ordered ZnGaSnSb₂.₅As₀.₅ [C2]
functional: GAM
mean density of states in a window of roughly ±0.4 eV centred on E_F: 0.174 states/eV per atom

ordered GaP₀.₈Sb₀.₂ [R3m]
functional: DFT (r2SCAN)
remark: doubtful: the gap is so narrow that the bands may be inverted
directionally averaged hole effective mass (harmonic mean): 0.203 mₑ

CsRb₂Cl₃ [P3̄m1]
functional: DFT (PBEsol)
Hill shear modulus: 7.77 GPa
Young's modulus E in the Hill approximation: 20.05 GPa
C11: 25.62 GPa
C12: 9.08 GPa
C13: 12.94 GPa

Ta8In [I4/mmm], on the lattice of Ta8Al
functional: PET-OMat-S (machine-learned potential)
remark: without LO-TO splitting
highest optical phonon frequency at Γ: 178 1/cm